{"compound": "Ge", "system": "(Bi(Ge)–N(Ge)) defect complex, at the experimental lattice parameters, charge state 0, C_3v symmetry", "method": "RPBE", "average distance between the defect N and its 3 neighbouring Ge atoms in a supercell of 64 lattice sites sampled at a single k-point [Å]": 1.980}
{"compound": "CoCp2 adsorbed on fluorinated bixbyite In2O3(111), with 3.4 bridging F per nm²", "system": "0.56 intact molecules per nm²", "method": "r2SCAN+rVV10", "remark": "a self-trapped state could be lower; the gap nearly closes, so it's sensitive to the cell and method; a bond of the surface opens", "nonlocal correlation contribution to the adsorption energy (dispersion) [eV]": -0.49}
{"compound": "alpha-Al2O3", "space_group": "R-3c", "system": "Ca on Al's site next to Si on Al's site, charge +2, spin 1, about C1 symmetry, nucleus: Si with 6 O at 1.80 to 1.84 Å, part of the defect, 5.28 Å from the atom with the most spin", "method": "PBEsol on HSE06 geometries", "spin-up minus spin-down electron count in the atom's Voronoi cell [electrons]": 0.000}
{"compound": "TiN(001)/a-SiO₂/TiN(001) MIM structure with 1.7 added oxygen atoms per nm²", "system": "Si atom (bonded to 4 O at 1.58 to 1.69 Å; bonded to the added O; 2.8 Å into the amorphous SiO2 from the electrode's outer plane) at interstitial O (1.8 Å into the amorphous SiO2 from the electrode's outer plane) in a stack", "method": "r2SCAN ΔSCF", "remark": "atoms' shifts narrowly missed their lab check; one small model of the interface; the shift's zero is unsure by a few tenths of an eV; the frozen core made Si's shifts 12% too large in test molecules", "EB(Si 2p) − ⟨EB⟩(Si 2p in defect-free amorphous SiO₂, 3–5.5 Å from the metal) [eV]": -0.64}
{"compound": "antipolar o-ZrO₂ (Pbca) with 6.25% of cation sites occupied by Mg and 12.5% by Nb", "system": "cell and ions relaxed to zero stress, single Zr₂₆Nb₄Mg₂O₆₄ SQS cell", "method": "DFT-r2SCAN", "remark": "not checked against measurements", "shortest cell edge in the pseudocubic setting [Å]": 5.016, "second-longest pseudocubic lattice parameter [Å]": 5.076, "largest pseudocubic lattice parameter [Å]": 5.241}
{"compound": "rutile (TiO₂)", "system": "(F(O)–F(O)) defect complex, charge 0, spin 1, about C2 symmetry, nucleus: O with 3 Ti at 1.87 to 2.02 Å, 2.02 Å from the atom with the most spin, mean of 2 alike", "method": "DFT-HSE06", "isotropic hyperfine interaction with the oxygen-17 nucleus [MHz]": 3.06, "anisotropic ¹⁷O hyperfine coupling constant b (A∥ = a + 2b) [MHz]": -1.32, "spin-up minus spin-down electron count in the atom's Voronoi cell [electrons]": 0.015, "integrated s spin density inside the atomic PAW sphere [electrons]": -0.001, "p-orbital spin population in the atom's PAW sphere [electrons]": -0.008}
{"compound": "cubic ordered Mg₀.₁₂₅Zn₀.₈₇₅Se", "space_group": "#216", "system": "Si(Se) center, site 16e of an ordered alloy, 4 Zn neighbours, ⟨d⟩ = 2.47 Å", "method": "DD-RSH-CAM", "(2+/4+) level relative to the valence band maximum [eV]": 0.73, "(2+/4+) level's depth below the conduction band minimum [eV]": 2.47, "(0/2+) level relative to the valence band maximum [eV]": 1.11, "(0/2+) level's depth below the conduction band minimum [eV]": 2.09, "(-/0) level relative to the valence band maximum [eV]": 1.65, "(-/0) level's depth below the conduction band minimum [eV]": 1.55}
{"compound": "the aqueous oxidation of the Si-Sb bond of SiH2(OH)-SbH2 (a cluster model of antimony-doped silicon) by H2O2 with HF", "system": "3 further explicit waters, etchant at 1 mol/L, its parts already together, one-step oxidation", "method": "PBE0-D3(BJ)/SMD//B3LYP-D4", "remark": "this method missed its lab check", "ΔGRC relative to isolated reactants (T = 25 °C) [kJ mol⁻¹]": 11.6, "ΔG‡ (separated-reactant reference), Si-O and Sb-O formation with Si-Sb and O-O rupture and 3 H transfers, 25 °C [kJ mol⁻¹]": 81.0, "ΔG(separated reactants → product complex) at 25 °C [kJ mol⁻¹]": -410.3}
{"compound": "α-cristobalite SiO2(101) with 4.9 Si-H per nm²", "system": "recoil ejection of Si from the surface, kick along the outward normal to the Si atom, which has 4 Si-O bonds to the surface and lies 2.36 Å below the highest atom, 1.63 nm² cell at 0 K, one trajectory after a recoil of 30.41 eV, the departing fragment being the kicked atoms with any ligands that hung on them, less any that have broken away", "method": "r2SCAN molecular dynamics", "normal-component kinetic energy of the leaving fragment at 37.11 fs [eV]": 4.46, "normal-component kinetic energy of the leaving fragment at 46.88 fs [eV]": 2.55, "normal-component kinetic energy of the leaving fragment at 60.88 fs [eV]": 0.89, "normal-component kinetic energy of the leaving fragment at 97.14 fs [eV]": 0.38, "normal-component kinetic energy of the leaving fragment at 127.14 fs [eV]": 0.69}
{"compound": "Si₀.₅Ge₀.₅(100) with Si–OH and Ge–H on every dimer, alternating sides along the dimer row", "system": "surface Si atom (bonded to 2 Si and Ge, and to O of the adsorbate; 2.8 Å below the adsorbate-free surface's top heavy atom) beside adsorbed atomic O, surface coverage 0.82 nm⁻²", "method": "PBEsol ΔSCF on r2SCAN+rVV10 geometries", "remark": "one random arrangement of the alloy; a bond of the surface opens", "Si 2p3/2 binding energy (referenced to the vacuum level of the adsorbate-free surface, calibrated to one measured line) [eV]": 104.53, "silicon 2p3/2 core-electron binding energy shift (ΔCEBE) from the same level in the substrate [eV]": 0.76}
{"compound": "bare Cu(100)", "system": "Cl atom (bonded to 4 Cu of the surface; one of 2 alike) of reacted Cl2 (split into 2 × Cl (on Cu)), coverage 0.99 per nm²", "method": "PBEsol ΔSCF on r2SCAN+rVV10 geometries", "remark": "other products may be lower", "binding energy of the Cl 2p3/2 photoemission line (zero at the Fermi level, calibrated using one measured line) [eV]": 198.75}
{"compound": "GaN", "system": "(Ca(Ga)–V(Ga)) defect complex, M_tot = 1 μ_B at q = -1, M_tot = 2 μ_B at q = -2, metastable state at q = -2", "method": "DD-r2SCAN", "remark": "one charge is never the lowest (negative U); the pair isn't bound at some charges; such values missed their lab check", "vertical defect-to-conduction-band transition energy, initial charge -2 [eV]": 1.42, "Eem for hole capture at q = -2 (vertical, if radiative) [eV]": 2.27}
{"compound": "AlN", "system": "Mo(Al) center, charge 0, spin 1/2, about Cs symmetry, nucleus: Al with 4 N at 1.87 to 1.89 Å, 3.19 Å from the atom with the most spin, mean of 2 alike", "method": "DFT-HSE06", "remark": "the ground state is unsure; the isotropic part lacks core polarization", "isotropic component of the aluminum-27 hyperfine interaction [MHz]": 3.29, "²⁷Al dipolar hyperfine coupling b (A∥ = a_iso + 2b) [MHz]": 0.53}
{"compound": "the reaction SiH3N(CH3)2* → N(CH3)2* + SiH3* on Ni/Si-terminated NiSi(111) precovered with 1.7 CH2CHCH2 per nm²", "system": "1.16 nm² cell", "method": "r2SCAN+rVV10//rev-vdW-DF2", "remark": "the same calculation in rev-vdW-DF2 missed its lab check on clean surfaces' barriers", "saddle-point energy with respect to the gaseous reactant [eV]": -0.86}
{"compound": "reaction Ni(acac)2* → Ni(CH3C(O)CC(CH3)O)(acac)* + H* on Al/Ni-terminated NiAl(110) precovered with 1.8 CH3CH(CH2)CH3 per nm²", "system": "1.64 nm² cell, acac: acetylacetonate", "method": "r2SCAN+rVV10//rev-vdW-DF2", "remark": "the same calculation in rev-vdW-DF2 missed its lab check on clean surfaces' barriers; any barrier to entering the layer is left out", "saddle-point energy with respect to the gaseous reactant [eV]": -0.19}
{"compound": "h-BN", "space_group": "P63/mmc", "system": "N on B's site next to a vacancy of B, at the measured lattice, charge -2, spin 1/2, about C1 symmetry, nucleus: B with 3 N at 1.42 to 1.52 Å, 2.55 Å from the atom with the most spin", "method": "DD-PBE0 on HSE06 geometries", "¹¹B Fermi contact term A_iso [MHz]": 2.02, "A_dip(¹¹B) (A∥ = A_iso + 2A_dip) [MHz]": -1.09, "¹¹B quadrupolar coupling constant CQ [MHz]": 3.79, "spin-up minus spin-down electron count in the atom's Voronoi cell [electrons]": 0.022}
{"compound": "pristine (111) facet of Au", "system": "ordered monolayer of the alkyne C14H26 (R-C≡CH → RCC* + ½ H2, R = dodecyl), 3.92 × 10¹⁴ molecules/cm², 2 per cell", "method": "BEEF-vdW on rev-vdW-DF2 geometries", "remark": "not checked against measurements; without the herringbone reconstruction", "energy of reaction per attached molecule starting from the unfunctionalised substrate and the gas (negative if downhill) [eV]": 0.02, "φ (uncoated substrate) [eV]": 5.39}
{"compound": "SiH₃N(CH₃)₂ adsorbed on Si-terminated NbSi₂(101̄2) precovered with 9.1 Cl per nm²", "system": "lateral cell area: 1.53 nm²", "method": "optB88-vdW//rev-vdW-DF2", "remark": "the same calculation in rev-vdW-DF2 missed its lab check on clean surfaces; the surface itself rearranges; an adsorbed state may be short-lived; the layer has a lower arrangement that the search missed; the search may have missed a lower arrangement of the layer; may include a further rebuilding of the surface", "adsorption energy ΔE_ads (exothermic negative) [eV]": -0.63}
{"compound": "intermediate in the aqueous cleavage of the Ge-Ge bond of Ge(GeH3)3-GeH3 (a cluster model of germanium) by F⁻ with NH4⁺", "system": "3 further explicit waters, etchant at 1 mol/L, its parts already together, direct path with no adduct; at this point: with the bond broken and a new group on the center", "method": "ωB97M-V/SMD//B3LYP-D4", "Wiberg bond order between the central Ge and the leaving Ge": 0.09, "IAO atomic charge at the Ge centre [e]": 0.40, "intrinsic atomic orbital (IAO) charge of the departing germanium [e]": -0.31, "Ge–F Wiberg index for the newly created bond": 0.45}
{"compound": "bare (100) face of TiN", "system": "C atom (in C2H5; bonded to 3 H and C) of the adsorbed product of the step GaEt3 → GaEt2* + Et*, surface coverage 0.86 nm⁻²", "method": "PBEsol ΔSCF on r2SCAN+rVV10 geometries", "remark": "not checked against measurements; the product may have lower forms", "ΔBE (C 1s, adsorbate-free surface WF added) vs. C bonded to 3 H and C in TEGa gas [eV]": -2.43}
{"compound": "pristine hexagonal La₂O₃(0001)", "system": "band of the symmetric N-C stretch of CH3 bonded to N (one mode per cell) at the reacting site after the step SiMe3(NMe2) → SiMe3* + NMe2*, A_cell = 1.2 nm²", "method": "DFT-PBEsol", "remark": "not checked against measurements; the product may have lower forms", "integrated IR absorption intensity per cell, polarised along the surface normal [km/mol]": 23}
{"compound": "amorphous Ga-Zn mixed oxide with a molar Ga-to-Zn ratio of 1:1", "system": "Zn atom (bonded to 4 O at 1.94 to 2.02 Å) (the higher in coupling of 2 such), melt-quench model no. 5, without defects", "method": "HSE06 on r2SCAN geometries", "remark": "such values missed their lab check; a learned potential made the glass", "⁶⁷Zn quadrupolar coupling constant C_Q [MHz]": 24.2}
{"compound": "Mo at the Rh(111)/N-terminated wurtzite AlN(0001̄) coincidence interface", "system": "most open Rh site, solute density 1/0.75 nm⁻², coincidence cell 4:3, twist 30°, ε(AlN) = -0.1%, -0.1%", "method": "DFT-r2SCAN", "remark": "not checked against measurements; an idealized interface, with no sites tried inside the AlN", "segregation energy relative to a substitutional site in bulk Rh (negative = favorable segregation) [eV]": -0.12}
{"compound": "4H-SiC", "space_group": "P63mc", "system": "Al on Si's site next to interstitial H, 4H polytype, charge 0, on the Si site with 4 C at 1.88 to 1.89 Å, atom: C with 3 Si at 1.85 to 1.87 Å and 1 Al at 1.90 Å, 1.9 Å from the defect", "method": "HSE06 ΔSCF on r2SCAN geometries", "remark": "such values missed their lab check", "C 1s XPS chemical shift vs. the equivalent site in the defect-free crystal [eV]": -0.51, "ΔEB(C 1s) relative to the perfect-crystal C site average [eV]": -0.54}
{"compound": "C in place of one Ti atom 0.4 Å below the Si/Ti-terminated TiSi(210) surface", "system": "axes b < c < a, C relaxes off the site", "method": "BEEF-vdW on rescaled rev-vdW-DF2 geometries", "remark": "the same calculation in rev-vdW-DF2 missed its lab check on pure metals", "ΔE for host + CH₄(g) → host with C in place of one Ti + 2 H₂(g) + Ti(s) [eV]": 4.42, "segregation energy E_seg with respect to the same type of site at a depth of 5.1 Å (negative if this site is favoured) [eV]": -1.33}
{"compound": "the product complex of the gas-phase protolysis NiCp(NO) + HI → NiI(NO) + CpH", "system": "singlet", "method": "r2SCAN-D4//ωB97X-D3(BJ)", "remark": "not checked against measurements; spin-contaminated", "enthalpy minus the summed enthalpies of the isolated reactants, all at 298 K [kJ mol⁻¹]": -23.7}
{"compound": "the gas-phase ligand exchange SiHCl3 + Ga(CH3)3 → SiHCl2CH3 + Ga(CH3)2Cl", "method": "CCSD(T)//ωB97X-D3(BJ)", "remark": "not checked against measurements", "enthalpy change of the reaction at 298 K [kJ mol⁻¹]": -68.2}
{"compound": "surface reaction SiH₃CH₃* → SiH₂CH₃* + H* on silicon-terminated CoSi₂(111) precovered with 6.3 CH₂CHCH₂/nm²", "system": "lateral cell area: 1.12 nm²", "method": "harmonic transition-state theory on RPBE//rev-vdW-DF2", "remark": "the surface itself rearranges; the search may have missed a lower arrangement of the layer; no saddle was found on the path", "log10 of the reactive sticking probability at 300 °C, assuming no blocking by the layer": -28.3}
{"compound": "Ti/C co-substituted wurtzite Al₀.₇₅Sc₀.₂₅N (8.33% of cation sites Ti, 8.33% of anion sites C)", "system": "zero pressure, single Al₃₂Sc₁₂Ti₄C₄N₄₄ SQS realization, uniform (no nucleation or domain walls) switching through the layered hexagonal structure", "method": "r2SCAN+rVV10", "mean distance moved by the anions relative to the cations [Å]": 1.004, "effective anion charge averaged over the switching path [e]": -3.10}
{"compound": "cubic RuSi", "space_group": "#221", "system": "manganese diffusing by the vacancy mechanism, at a Ru lattice site with a paired Ru vacancy, rich limits bounded by the pure elements or by spontaneously forming vacancies, no competing compounds included", "method": "DFT-r2SCAN", "remark": "this method missed its lab check; an upper bound; sensitive to the numerical settings; diffusion in real samples may be far faster", "activation energy of diffusion with equilibrium vacancies, Ru-rich [eV]": 4.91, "activation energy of diffusion with equilibrium vacancies, Si-rich [eV]": 4.64}
{"compound": "cubic Ir", "space_group": "#225", "system": "pair of substitutional titanium (replacing iridium) and interstitial hydrogen atoms, 108 atoms in the defect-free supercell", "method": "PBEsol on rescaled r2SCAN geometries", "remark": "not checked against measurements", "binding energy Eb in the most energetically favorable arrangement identified (positive values indicate attraction) [eV]": 0.163}
{"compound": "amorphous In-Ga mixed oxide with a molar In-to-Ga ratio of 1:1", "system": "O atom (bonded to 3 In and 1 Ga; 3.74 Å from the defect) at an O vacancy (charge 0; the missing O was bonded to 3 In and 1 Ga; nearest metals Ga at 1.6 Å, In at 2.1 Å, In at 2.6 Å, In at 2.6 Å and Ga at 3.6 Å)", "method": "HSE06 on r2SCAN geometries", "remark": "such values missed their lab check; a learned potential made the glass", "¹⁷O quadrupolar coupling constant C_Q [MHz]": -1.71}